Q: What does DFT (r2SCAN) give for CaCsF₇Hf (#57)?
A: The magnetic moment is 0.00 μB/atom.

Q: What does DFT (r2SCAN) give for the (010) surface plane of BaNi₄Pr₃ (#13) (no spin)?
A: The work function φ is 2.16 eV.

Task: estimate the VASP (PBEsol with hybrid band edges) result for ZnTe, doped with 10^17.6 cm⁻³ As, grown at 500 °C with anion share 0.1.
Answer: log10 of the free hole concentration p in cm⁻³ 17.50, acceptor binding energy 0.0495 eV, log10 of the number of compensating elementary charges per cm³ 14.88 and chemical potential excess over saturation -0.217 eV

Task: estimate the DFT (r2SCAN) result for CaTiN2 (P4/nmm).
Answer: magnetic moment 0.00 μB/atom